## LiAu in P4/nmm, No. 129, superlattice period 2 + 2
HSE06 results
calculated band gap Eg: 0.0 eV

## In5As3S2O in Pmm2, No. 25
PBEsol results
G_Hill: 15.10 GPa
E_VRH: 39.94 GPa
highest phonon frequency at q = 0 for the cell used in the calculation: 692.3 1/cm
Poisson's ratio (Voigt–Reuss–Hill average): 0.322
speed of sound (longitudinal, polycrystalline): 3.464 km s⁻¹
transverse acoustic velocity vT in polycrystalline form: 1.774 km s⁻¹

## CaCN2 in P63/mmc
DD-RSH-CAM results
calculated band gap Eg: 6.1 eV

## Sc2MgO4 in R3m, No. 160
vdW-DF-cx+U results
calculated band gap Eg: 2.9 eV

## SrMg2Ti2O7 in Imm2, No. 44, -2% uniaxial deformation along [100]
mTASK results
calculated smallest direct gap: 4.156 eV

## YScCu2Ge2 in P3m1, No. 156
r2SCAN results
atomic volume: 18 Å³ per atom

## ordered Nb2.5Ta0.5Sn in P-4m2, No. 115
LDA results
DOS near EF (about ±0.2 eV): 1.280 states/eV per atom

## ordered Cs0.5Rb0.5CdSb in P4mm, No. 99
HSE06 results
remark: doubtful: it includes the strain energy of another functional's geometry
E_f: -0.5 eV/atom